Computed values

formula; space group; functional; remark; E_f [eV atom⁻¹]; measured
tetragonal perovskite barium titanate; -; AM05; -; -3.1; formation enthalpy -3.424 eV/atom
F3O4SbSn3; R3, #146; hybrid DFT (HSE06); doubtful: it includes the strain energy of another functional's geometry; -1.6; -
LaAu5; F-43m; vdW-DF3-opt1; -; -0.5; -
AgCaCdLa; P4mm, #99; WC; doubtful: it includes the strain energy of another functional's geometry; -0.3; -